Computed values

We ran r²SCAN + spin-orbit coupling on SnCl2F2 (P-1) and found that its spin splitting of the valence band is 0.00 meV, its valence-band spin-splitting coefficient α is 0.00 eV Å, its spin splitting of the conduction band is 0.00 meV and its spin-splitting coefficient α_CB is 0.00 eV Å.